tetragonal ZrTaC2 (P4/mmm), (001)-plane biaxial strain: +0.8%; LDA; average DOS within approximately ±0.2 eV of the Fermi level 0.293 states/eV per atom; mean Fermi velocity ⟨v_F⟩ 7.401 10⁵ m/s
orthorhombic GaAl2As3 (Cmcm), at 8 gigapascals; GGA-PBE; average DOS within approximately ±0.4 eV of the Fermi level 0.389 states/eV per atom